Calculated properties

When Ni at the Al position in monoclinic Al₇BN₈ [Cm] (ordered alloy, Wyckoff position 4b, coordinated by 4 N at an average distance of 1.90 Å) is calculated with HSE06 (remark: less sure for a partly filled d or f shell; a charge may not be stable; the host's gap may be too narrow; this method missed its lab check), the transition level above valence band (+3/+2) is 0.26 eV and the transition level below conduction band (+3/+2) is 4.79 eV.

We ran G₀W₀@r2SCAN + r2SCAN+rVV10 relaxation energies on I at the Sb position in AlSb (remark: spin-orbit coupling matters here, and is left out; not converged with the cell's size; not checked against measurements) and found that its transition level above valence band (+2/0) is 1.26 eV.

We ran r2SCAN+rVV10 + spin-orbit coupling on WSe₂ (2H, freestanding monolayer, 2% biaxial compression) with P in place of one Se atom (remark: depends on the cell's size; a carrier spreads over the cell; such values missed their lab check) and found that its transition level above valence band (0/-1) is 0.41 eV, its transition level below conduction band (0/-1) is 1.02 eV and its transition level relative to the vacuum level (0/-1) is -4.62 eV.

When Rh at the Zr position in ZrHfO₄ [Cmmm] is calculated with G₀W₀@r2SCAN + r2SCAN relaxation energies (remark: less sure for a partly filled d or f shell; the host's gap may be too narrow; not converged with the cell's size; not checked against measurements), the transition level above valence band (0/-1) is 1.98 eV and the transition level above valence band (-1/-2) is 4.25 eV.

When interstitially incorporated Ag in amorphous Al₃O₃N (mean of per-cell minimum-energy sites) is calculated with r2SCAN+rVV10 on r2SCAN geometries (remark: not checked against measurements; a learned potential made the glass), the transition level above valence band (+1/-1) is 2.80 eV.

When Bi at the Ga position in tetragonal AlGaSb₂ [P-4m2] (atomically ordered alloy) is calculated with G₀W₀@r2SCAN + r2SCAN+rVV10 relaxation energies (remark: spin-orbit coupling matters here, and is left out; not converged with the cell's size; not checked against measurements), the transition level above valence band (+1/0) is 0.53 eV.

When Re at the Ti position in rutile TiO₂ (μ_tot(q = +1) = 2 μB, μ_tot(q = 0) = 3 μB, q = +1 in a metastable atomic configuration) is calculated with DD-r2SCAN (remark: depends on the cell's size), the transition level above valence band (+1/0) is 2.31 eV and the transition level below conduction band (+1/0) is 1.16 eV.

When the Ge-S pair (Ge_Si–S_C) in 4H-SiC (hexagonal-site C plus hexagonal-site Si, spin moment 1 μB at q = +1, 0 μB at q = 0) is calculated with HSE06 (remark: the pair isn't bound at some charges), the transition level above valence band (+1/0) is 2.77 eV and the transition level below conduction band (+1/0) is 0.37 eV.

When a single added Zn atom in borophosphosilicate glass of composition B:P:Si = 3:2:14 (mean of per-cell minimum-energy sites) is calculated with HSE06 on r2SCAN geometries (remark: not checked against measurements; the glass is a bond-switching model), the transition level above valence band (+2/+1) is 3.38 eV and the transition level above valence band (+1/0) is 3.57 eV.

We ran r2SCAN+rVV10 with HSE06 band edges + a hydrogenic model with r2SCAN's band mass on Al at an interstitial site in triclinic Ge₄SeS₃ [P-1] (atomically ordered alloy) (remark: a lower state may be missing) and found that its transition level above valence band (+1/0) is 1.59 eV and its transition level below conduction band (+1/0) is 0.03 eV.

When the Ag-vacancy pair (Ag_Zn–V_O) in ZnO (total magnetic moment 1 μB for q = +2 and 0 μB for q = +1) is calculated with HSE06, the transition level above valence band (+2/+1) is 0.25 eV and the transition level below conduction band (+2/+1) is 2.30 eV.

When Cd at the B position in c-BAs is calculated with G₀W₀@r2SCAN + r2SCAN relaxation energies (remark: not converged with the cell's size; not checked against measurements), the transition level above valence band (0/-1) is 0.57 eV.

When an interstitial Mn in porous organosilicate glass (SiCOH) (methyl:Si ratio 2:3) (mean of per-cell minimum-energy sites) is calculated with r2SCAN+rVV10 on r2SCAN geometries (remark: not checked against measurements; the glass is a bond-switching model), the transition level above valence band (+2/+1) is 2.62 eV and the transition level above valence band (+1/0) is 3.17 eV.

When vanadium at the Cd position in wurtzite CdS [P6₃mc] is calculated with HSE06 (remark: less sure for a partly filled d or f shell; this method missed its lab check), the transition level above valence band (+1/0) is 1.79 eV and the transition level below conduction band (+1/0) is 0.44 eV.

When the W-vacancy pair (W_Hf–V_O) in monoclinic HfO₂ [P2₁/c] (3-coordinate O site, mean O–Hf bond length 2.08 Å, spin-only moments 2 μB (charge -2) and 1 μB (charge -3)) is calculated with r²SCAN (remark: the spin is unsure; this method missed its lab check), the transition level above valence band (-2/-3) is 4.16 eV and the transition level below conduction band (-2/-3) is 0.42 eV.

When a vacancy of Sb in zinc-blende GaSb [F-43m] (net spin 1 μB at charge 0 and 0 μB at charge -1) is calculated with HSE06 (remark: one charge is never the lowest (negative U); the same atoms are lower as another defect), the transition level above valence band (0/-1) is 0.34 eV and the transition level below conduction band (0/-1) is 0.43 eV.

When S on Si's site next to a vacancy of Si in diamond cubic Si [Fd-3m] (in its lowest form at each charge) is calculated with HSE06 (remark: the spin is unsure), the transition level above valence band (0/-1) is 1.06 eV, the pressure coefficient of the transition level's height above the valence band (0/-1) is 26 meV/GPa and the pressure coefficient of the transition level's depth below the conduction band (0/-1) is -44 meV/GPa.

We ran HISS on Hg at the Al position in sapphire (Al₂O₃) (total magnetic moment 2 μB for q = +1 and 1 μB for q = 0) (remark: this method missed its lab check) and found that its transition level above valence band (+1/0) is 1.99 eV and its transition level below conduction band (+1/0) is 7.46 eV.

When Ti at the Y position in cubic Y₂O₃ (6-fold O-coordinated Y site, mean distance 2.28 Å, total magnetic moment 1 μB for q = +2 and 0 μB for q = +1, metastable configuration for q = +1) is calculated with r²SCAN (remark: one charge would lose its carrier to a band; the host itself traps this carrier about as well; this method missed its lab check), the transition level above valence band (+2/+1) is -0.29 eV and the transition level below conduction band (+2/+1) is 4.96 eV.

When Au on In's site in InAl3P4 [P-43m] (an ordered alloy) is calculated with r2SCAN with HSE06 band edges (remark: spin-orbit coupling matters here, and is left out; less sure for a partly filled d or f shell; the host's gap may be too narrow), the transition level above valence band (+1/0) is 0.36 eV, the transition level below conduction band (+1/0) is 2.04 eV, the transition level above valence band (0/-1) is 1.03 eV, the transition level below conduction band (0/-1) is 1.37 eV, the transition level above valence band (-1/-2) is 1.47 eV and the transition level below conduction band (-1/-2) is 0.93 eV.

When the Cl-La pair (Cl_O–La_Zr) in monoclinic ZrO₂ [P2₁/c] (most stable configuration of each charge state) is calculated with r²SCAN (remark: not checked against measurements), the transition level above valence band (0/-1) is 4.11 eV, the pressure coefficient of the transition level's height above the valence band (0/-1) is 19 meV/GPa and the pressure coefficient of the transition level's depth below the conduction band (0/-1) is -18 meV/GPa.

We ran HSE06 on Cd at the Ti position in tausonite (TiSrO₃) (remark: the host's gap is unsure) and found that its transition level above valence band (+1/0) is 0.34 eV, its transition level below conduction band (+1/0) is 2.99 eV, its transition level above valence band (0/-2) is 0.81 eV and its transition level below conduction band (0/-2) is 2.52 eV.

In experiments on InP (F-43m), the defect level above the valence band is 0.27 eV (for Mn, acceptor). When Mn at the In position in InP (total magnetic moment 4 μB for q = 0 and 5 μB for q = -1) is calculated with r²SCAN (remark: depends on the cell's size; this method missed its lab check), the transition level above valence band (0/-1) is 0.19 eV and the transition level below conduction band (0/-1) is 0.84 eV.

We ran HSE06 on Pd at the Y position in rhombohedral YOF [R-3m] (remark: less sure for a partly filled d or f shell; the host's gap may be too narrow) and found that its transition level above valence band (-1/-2) is 4.05 eV, its transition level below conduction band (-1/-2) is 2.59 eV, its transition level above valence band (-2/-3) is 5.08 eV and its transition level below conduction band (-2/-3) is 1.56 eV.